formula; symmetry; case; functional; remark; substitution energy [eV]
M-YTaO4; C2/c; Pd substituting for Ta, 1 in 4; DFT-PBEsol; -; 10.86
γ-molybdenum monocarbide; -; Ge on the Mo site (Ge_Mo), site fraction 1/18; MS-PBEl; doubtful: it includes the strain energy of another functional's geometry; 4.87
cubic Pd2MgSb; Fm-3m; Sn on the Sb site (Sn_Sb), site fraction 1/8; DFT-PBEsol; -; -0.37
orthorhombic Sn4Ag3MgBa2; C222; Bi on the Sn site (Bi_Sn) (site 1 of 3), site fraction 1/12; DFT (r2SCAN); -; -0.04
Pb7S3Se4; Cm; Te substituting for Se (site 1 of 4), 1 in 12; hybrid DFT (HSE06); doubtful: it includes the strain energy of another functional's geometry; 0.45
SnTeS4; -; Bi substituting for Sn in a sheet, 1 in 12; rMS-RPBEl; doubtful: it includes the strain energy of another functional's geometry; 0.98
chalcopyrite cadmium silicon diarsenide; -; W on the Cd site (W_Cd), site fraction 1/8; hybrid DFT (HSE06); doubtful: it includes the strain energy of another functional's geometry; 3.66
rhombohedral ordered Ga0.625Al0.375As; R3m; Si on the Al site (Si_Al) (site 2 of 3), site fraction 1/9; PET-OMat-S (machine-learned potential); -; 1.32